Compound & Space group & Theory & Remark & Result \\
\hline
PbSi3C2Ge2 & Pm & PBE & - & theoretical density 5.461 g/cm^3; mean distance to the closest neighbouring atom 2.131 angstrom; lattice parameter a 6.240 angstrom; cell parameter along the b axis 3.196 angstrom; unit cell dimension c 14.32 angstrom; lattice angle β of the conventional cell 101.1 ° \\
Sc3In4GaBAl3N12 & P3 & r²SCAN & - & theoretical density 5.077 g/cm^3; mean distance to the closest neighbouring atom 1.917 angstrom; lattice parameter a 5.735 angstrom; unit cell dimension c 10.61 angstrom; avg. distance from Ga to its 4 NNs 1.947 angstrom; avg. distance from In to its 4 NNs 2.151 angstrom \\
Li9BiSb2 & Immm & PBEsol & - & theoretical density 4.072 g/cm^3; mean distance to the closest neighbouring atom 2.817 angstrom; lattice parameter a 4.628 angstrom; cell parameter along the b axis 6.537 angstrom; unit cell dimension c 13.88 angstrom; avg. distance from Sb to its 8 NNs 2.818 angstrom \\
Fe3Ru & Pm-3m & PBEsol & doubtful & theoretical density 10.33 g/cm^3; mean distance to the closest neighbouring atom 2.481 angstrom; lattice parameter a 3.509 angstrom; avg. distance from Ru to its 12 NNs 2.481 angstrom; avg. distance from Fe to its 12 NNs 2.481 angstrom \\
TiNbC2 & P4/mmm & PBEsol & - & theoretical density 6.515 g/cm^3; mean distance to the closest neighbouring atom 2.180 angstrom; avg. distance from Ti to its 6 NNs 2.190 angstrom; avg. distance from Nb to its 6 NNs 2.190 angstrom \\
CaGe2Sn3O6 & Cm & PBEsol & - & theoretical density 5.368 g/cm^3; mean distance to the closest neighbouring atom 2.090 angstrom; lattice parameter a 10.65 angstrom; cell parameter along the b axis 5.304 angstrom; unit cell dimension c 7.148 angstrom; lattice angle β of the conventional cell 102.5 ° \\
Al3GaSb4 & P-43m & PBEsol & - & theoretical density 4.540 g/cm^3; mean distance to the closest neighbouring atom 2.661 angstrom; lattice parameter a 6.155 angstrom; avg. distance from Ga to its 4 NNs 2.657 angstrom; avg. distance from Al to its 4 NNs 2.668 angstrom \\
TaPtAl2 & I4/mmm & PBE & - & theoretical density 11.20 g/cm^3; mean distance to the closest neighbouring atom 2.815 angstrom; avg. distance from Pt to its 12 NNs 2.825 angstrom \\
Li4Si2PN3 & Amm2 & PBEsol & - & theoretical density 1.608 g/cm^3; mean distance to the closest neighbouring atom 1.817 angstrom; lattice parameter a 5.580 angstrom; cell parameter along the b axis 5.445 angstrom; unit cell dimension c 10.67 angstrom; mean shortest distance from Si to any other atom 1.608 angstrom \\
LaYBi2Se4 & P4/mmm & LDA & - & theoretical density 7.535 g/cm^3; mean distance to the closest neighbouring atom 2.967 angstrom; lattice parameter a 5.934 angstrom; unit cell dimension c 6.018 angstrom; avg. distance from Y to its 6 NNs 2.981 angstrom; avg. distance from Bi to its 6 NNs 2.981 angstrom \\
TcNi3 & Pm-3m & PBEsol & - & theoretical density 10.07 g/cm^3; mean distance to the closest neighbouring atom 2.519 angstrom; lattice parameter a 3.562 angstrom; avg. distance from Tc to its 12 NNs 2.519 angstrom; avg. distance from Ni to its 12 NNs 2.519 angstrom \\
Ba3PbS4O12 & Pm & PBEsol & - & theoretical density 4.949 g/cm^3; mean distance to the closest neighbouring atom 1.764 angstrom; lattice parameter a 6.982 angstrom; cell parameter along the b axis 5.529 angstrom; unit cell dimension c 8.166 angstrom; lattice angle β of the conventional cell 90.48 ° \\
Sc3B2AlN6 & Cm & PBEsol & - & theoretical density 3.196 g/cm^3; mean distance to the closest neighbouring atom 1.699 angstrom; lattice parameter a 11.79 angstrom; cell parameter along the b axis 3.148 angstrom; unit cell dimension c 7.601 angstrom; lattice angle β of the conventional cell 99.87 ° \\
Zn7Ag & P-6m2 & r²SCAN & - & theoretical density 8.108 g/cm^3; mean distance to the closest neighbouring atom 2.709 angstrom; lattice parameter a 5.456 angstrom; unit cell dimension c 4.493 angstrom; avg. distance from Zn to its 12 NNs 2.735 angstrom; avg. distance from Ag to its 12 NNs 2.743 angstrom \\
GaAl2SbAs2 & F222 & PBE & - & theoretical density 4.245 g/cm^3; mean distance to the closest neighbouring atom 2.534 angstrom; avg. distance from Sb to its 4 NNs 2.648 angstrom \\
Ta2MoN3 & R32 & r²SCAN & - & theoretical density 13.06 g/cm^3; mean distance to the closest neighbouring atom 2.205 angstrom; lattice parameter a 5.066 angstrom; unit cell dimension c 8.578 angstrom; avg. distance from Mo to its 6 NNs 2.221 angstrom; avg. distance from Ta to its 6 NNs 2.208 angstrom \\